Simulation summary

Calculations on K2AgFeF6 (space group Fm-3m) with r2SCAN+U yield a ρ of 3.75 g/cm^3 and an energy relative to competing phases of 17 meV per atom.

With r²SCAN, we obtain for NdBiO4 (space group C2/c) a ρ of 8.10 g/cm^3 and an energy relative to competing phases of 10 meV per atom.